[r2SCAN+rVV10+SOC] orthorhombic TaIrSi (space group Pnma): electronic density of states near the Fermi level (within about 0.4 eV) = 0.274 states/eV per atom
[HSE06 hybrid DFT] trigonal Zr3MoRh2 (space group P-3m1), Au at the Rh position (Au(Rh)) (site 1 of 3), 1 in 12: electronic density of states near the Fermi level (within about 0.4 eV) = 0.437 states/eV per atom
[r2SCAN meta-GGA] cubic HfAg3S4 (space group P-43m), neutral vacancy on the S sublattice (V(S)), 32-atom cell: electronic density of states near the Fermi level (within about 0.4 eV) = 0.503 states/eV per atom
[vdW-DF-cx] Ag14GaSn (space group Amm2), neutral Ag vacancy (site 5 of 7), 32-atom cell: electronic density of states near the Fermi level (within about 0.4 eV) = 0.301 states/eV per atom
[DFT (PBEsol)] orthorhombic Ti4ZnN2 (space group Cmcm), neutral vacancy on the Ti sublattice (V(Ti)) (14-fold site), 42-atom cell: electronic density of states near the Fermi level (within about 0.4 eV) = 0.527 states/eV per atom
[HSE06 hybrid DFT] rhombohedral Sc4PdNi2Cu (space group R-3m), Zn at the Pd position (Zn(Pd)), 1 in 4: electronic density of states near the Fermi level (within about 0.4 eV) = 0.520 states/eV per atom
[rev-vdW-DF2] Sn2Si6C7Ge (space group Cm): electronic density of states near the Fermi level (within about 0.4 eV) = 0.067 states/eV per atom
[MS0] tetragonal Hf2Ge (space group I4/mcm), Bi at the Hf position (Bi(Hf)), 1 in 16: electronic density of states near the Fermi level (within about 0.4 eV) = 0.438 states/eV per atom
[DFT (PBEsol)] orthorhombic HfIr6Ga5 (space group Immm), neutral H interstitial (H(i)), 24-atom cell: electronic density of states near the Fermi level (within about 0.4 eV) = 0.268 states/eV per atom
[HISS] tetragonal Ta5Mo3 (space group I4mm), W at the Ta position (W(Ta)) (site 1 of 4), 1 in 20: electronic density of states near the Fermi level (within about 0.4 eV) = 0.685 states/eV per atom
[r2SCAN meta-GGA] cubic RhCo3 (space group Pm-3m), Cu at the Rh position (Cu(Rh)), 1 in 8: electronic density of states near the Fermi level (within about 0.4 eV) = 0.779 states/eV per atom, spin polarisation of the electronic states near the Fermi level = -63.71 %, cell spin magnetic moment = 54.01 μ_B, max. atomic spin moment ms = 2.093 μ_B
[HSE06 hybrid DFT] monoclinic BaZnCdGa2 (space group C2): electronic density of states near the Fermi level (within about 0.4 eV) = 0.378 states/eV per atom
[r2SCAN meta-GGA] Ti3CAsN (space group P-3m1), O substituting for N, 1 in 8: electronic density of states near the Fermi level (within about 0.4 eV) = 0.395 states/eV per atom
[r2SCAN meta-GGA] monoclinic Ti5MnIr6 (space group P2/m), Hf at the Ti position (Hf(Ti)) (next to 8 Ir and 4 Ti), 1 in 10 (remark: not the ground state): electronic density of states near the Fermi level (within about 0.4 eV) = 0.579 states/eV per atom, spin polarisation of the electronic states near the Fermi level = -3.16 %, cell spin magnetic moment = 9.189 μ_B, max. atomic spin moment ms = 3.995 μ_B
[rMS-RPBEl] trigonal Hf2TaC2N (space group P3m1), neutral vacancy on the Hf sublattice (V(Hf)) (next to 3 C and 3 N), 54-atom cell: electronic density of states near the Fermi level (within about 0.4 eV) = 0.215 states/eV per atom
[DFT (PBEsol)] bcc Ta, substitutional Gd impurity (Gd(Ta)), 1 in 32: electronic density of states near the Fermi level (within about 0.4 eV) = 1.275 states/eV per atom, spin polarisation of the electronic states near the Fermi level = 0.87 %, cell spin magnetic moment = 7.23 μ_B, max. atomic spin moment ms = 6.974 μ_B